First-principles data

1. AlN(10-10) with NH₂ on every surface Al and H on every surface N, one per atom, reaction N-AlMe(OiPr)* + NH2 → N-Al(NH2)(OiPr)* + Me (ligand's substitution by a radical; following N-H* + AlMe2(OiPr) → N-AlMe(OiPr)* + CH4; the grafted Al is bonded to one N and one NH2 of the surface), slab model with a 0.93 nm² lateral cell: RPBE//r²SCAN+rVV10 (remark: not checked against measurements) activation barrier (from the adsorbed state) 1.21 eV, transition-state energy (relative to the separated reactants) 1.23 eV, reverse barrier (from the adsorbed products) 2.30 eV
2. isolated Ir adatom on Cu(110) under 3% biaxial compressive strain: transition-state theory on RPBE with r²SCAN+rVV10's prefactor (remark: not checked against measurements; the adatom is metastable, as it's lower once it enters or rearranges the surface; the adatom is partly embedded, or the surface buckles under it; the prefactor is assumed, and may be tenfold off) rate per path of exchange with a surface atom (25 °C) 2e+11 s⁻¹
3. reaction AlH3(N(CH3)3)* → AlH2(N(CH3)3)* + H* on Al/Ni-terminated NiAl(110) precovered with 2.1 PF3 per nm², slab area 0.94 × 10⁻¹⁴ cm² per cell: harmonic transition-state theory on RPBE//rev-vdW-DF2 (remark: may be too fast, as any rise to the separated fragments isn't counted) log10 of the forward rate constant in s⁻¹ (200 °C) 11.3, log10 of the forward rate constant in s⁻¹ (300 °C) 11.6, log10 of the forward rate constant in s⁻¹ (400 °C) 11.7, log10 of the reaction probability per collision from the gas (300 °C, if the layer doesn't block it) 0.0
4. Al(100) + 6.3 I/nm² (adsorbed on the bare surface), periodic surface cell, 1.27 nm² in area: r²SCAN+rVV10 (remark: a rebuilt layer, which a real surface needn't reach; from a provisional projection) mean ICOHP of the intact back bonds to Al before the modification (surface Al bonded to 1 I of the added atoms) -1.99 eV, mean ICOHP of the intact back bonds to Al after the modification (surface Al bonded to 1 I of the added atoms) -1.78 eV
5. Ru(0001), with a quarter layer of O in hcp hollows (2×2), band of the bend of CH bonded to two C and Pt (mixed with the C-C stretch of CH bonded to two C and Pt; the highest in wavenumber of 7 such; one mode per cell) at the reacting site after the step Pt(MeCp)Me3 → Pt(MeCp)Me2* + Me*, computational cell 1.0 nm² in area: rev-vdW-DF2 (remark: not checked against measurements; the product may have lower forms) infrared intensity (per cell, field normal to the surface) 0.0 km/mol
6. initially clean Mo(100) surface with F at a coverage of 2.5 × 10¹⁴ cm⁻², recoil ejection of F from the surface, primary knock-on atom F in the topmost position, 2 F–Mo bonds to the slab, directed along the normal toward vacuum, 0.79 nm² cell, 0 K: DFT (r2SCAN) mean length of its F-Mo bonds to the surface (before the kick) 2.14 Å, Bader charge of the kicked F (before the kick) -0.69 e, mean Bader charge of the Mo bonded to it (before the kick) 0.26 e
7. α-alumina in R-3c, interstitial Fe (Feᵢ), total magnetic moment 1 μB for q = +3 and 0 μB for q = +2: DD-r²SCAN (remark: a lower electronic state was found; the spin is unsure; such values missed their lab check) relaxation energy (charge +3, from the geometry of charge +2) 1.22 eV, Huang Rhys factor (charge +3, from the geometry of charge +2) 14, effective phonon energy (charge +3, along the +3/+2 configuration coordinate) 78 meV, relaxation energy (charge +2, from the geometry of charge +3) 1.24 eV, Huang Rhys factor (charge +2, from the geometry of charge +3) 14, effective phonon energy (charge +2, along the +3/+2 configuration coordinate) 79 meV
8. hydroxylated hexagonal La2O3(0001), with 10.0 OH per nm², C atom (in C4H13N2OTi; bonded to 3 H and N; one of 4 alike) of the adsorbed product of the step O-Ti(NMe2)3* + H2O → O-Ti(NMe2)2(OH)* + HNMe2 (earlier: Ti(NMe2)4 binds at O-H and loses NMe2 as HNMe2), coverage 0.83 per nm²: r²SCAN ΔSCF on r²SCAN+rVV10 geometries (remark: not checked against measurements; one of several forms of this termination; the surface is metastable, as it has a lower form; the product may have lower forms; a little less sure, as it converged slowly) core-level C 1s binding-energy shift (relative to C bonded to 3 H and N in gaseous Ti(NMe2)4, a mean over 8 such atoms) -1.39 eV, final-state (screening) part of the C 1s shift (relative to C bonded to 3 H and N in gaseous Ti(NMe2)4, a mean over 8 such atoms) -0.76 eV
9. α-cristobalite SiO₂(101) with 4.9 Q³ silanols/nm², Cr atom (in C5CrO5; bonded to 5 C, and to O of the surface) of the adsorbed product of the step Cr(CO)6 → Cr(CO)5* + CO, adsorption density 0.61 nm⁻²: HSE06 ΔSCF on r²SCAN+rVV10 geometries (remark: not checked against measurements; the product may have lower forms; less sure for a transition metal in a compound) core-level Cr 2p3/2 binding-energy shift (relative to Cr bonded to 6 C in gaseous Cr(CO)6) -1.15 eV
10. amorphous indium zinc oxide with an atomic In:Zn ratio of 1:3, Zn atom (bonded to 3 O; to 4 O without the defect; 2.30 Å from the defect) at an O vacancy (charge +2; the missing O was bonded to 1 In and 4 Zn; nearest metals Zn at 2.0 Å, Zn at 2.1 Å, Zn at 2.3 Å, In at 2.4 Å and Zn at 3.0 Å): DFT (r2SCAN) (remark: not checked against measurements; a learned potential made the glass; includes a lasting rearrangement of the glass; without the cell's charged background, about 0.2 eV higher per unit of positive charge; with the core hole its sign may differ) initial-state Zn 1s binding-energy shift (relative to its element's mean in the defect-free film) 0.65 eV, initial-state Zn 1s binding-energy shift (relative to the same atom without the defect) 0.56 eV
11. bixbyite In2O3 in Ia-3, B on In's site, C2-symmetric In site, charge +3, 1 unpaired electron, B relaxed off the site: DFT (PBEsol) distance from B to O (the nearest O among the neighbors of B and of its starting site) 1.44 Å, distance from B to O (the 2nd nearest O among the neighbors of B and of its starting site) 1.49 Å, distance from B to O (the 3rd nearest O among the neighbors of B and of its starting site) 1.51 Å, distance from B to O (the 4th nearest O among the neighbors of B and of its starting site) 1.58 Å, distance from B to O (the 5th nearest O among the neighbors of B and of its starting site) 2.54 Å, distance from B to O (the 6th nearest O among the neighbors of B and of its starting site) 3.04 Å
12. Zn2SnO4 (P4122) with Ce on 25% of the Sn sites (3.1×10²¹ cm⁻³), periodic array of neutral dopants, at the undoped r2SCAN lattice, no spin-orbit coupling: LAK on r²SCAN geometries (remark: not checked against measurements) number of free carriers per dopant in the host's bands 0.00
13. single adatom of Cr at a step of type A (square microfacet) on Ir(111): transition-state theory on r²SCAN+rVV10 (remark: this method missed its lab check on barriers; the prefactor is assumed, and may be tenfold off) rate per path of descending the step by exchange (25 °C) 0.00035 s⁻¹, rate per path of descending the step by exchange (100 °C) 0.53 s⁻¹, rate per path of descending the step by exchange (250 °C) 2300 s⁻¹, rate per path of descending the step by exchange (400 °C) 230000 s⁻¹
14. transition state of the gas-phase abstraction Ir(EtCp)(CO)2 + H → Ir(cyclo[C(CH2CH2)CHCHCHCH])(CO)2 + H2, doublet-state reaction: ωB97X-D3(BJ) magnitude of the imaginary frequency 1385 cm-1, total Hirshfeld charge on the first reactant's atoms 0.03 e, net spin population on the first reactant's atoms 0.62
15. amorphous gallium zinc oxide with an atomic Ga:Zn ratio of 1:5, O atom (neighbours Zn at 1.91 Å (which has 4 O), Zn at 1.93 Å (4 O), Zn at 1.95 Å (4 O)), quenched structure 7, no defects, broadening of 1 eV, energy axis shifted so the ZnO peak matches experiment: LAK with a full core hole on r²SCAN geometries (remark: not checked against measurements; a learned potential made the glass) peak cross-section of the O K-edge absorption (1st of 5 peaks) 0.76 Mb, peak cross-section of the O K-edge absorption (2nd of 5 peaks) 0.72 Mb, peak cross-section of the O K-edge absorption (3rd of 5 peaks) 0.84 Mb, peak cross-section of the O K-edge absorption (4th of 5 peaks) 0.69 Mb, peak cross-section of the O K-edge absorption (5th of 5 peaks) 0.36 Mb
16. initially bare TiN(100) surface with N replaced by 2 O (8.4 per nm²), recoil ejection of TiO from the surface, whole TiO group kicked away from the surface along its normal, ligands shared with neighbours included, 3 Ti-O and 1 O-Ti surface bonds, Ti 0.61 Å below the topmost atom, 0.71 nm² slab cell at 0 K, single trajectory, 13.89 eV recoil: r²SCAN molecular dynamics force pulling the TiO back (at 8.35 fs) 4.96 eV/Å, force pulling the TiO back (at 17.56 fs) 3.89 eV/Å, force pulling the TiO back (at 27.3 fs) 4.46 eV/Å, force pulling the TiO back (at 37.92 fs) 4.50 eV/Å, force pulling the TiO back (at 52.74 fs) 3.90 eV/Å, force pulling the TiO back (at 68.64 fs) 2.51 eV/Å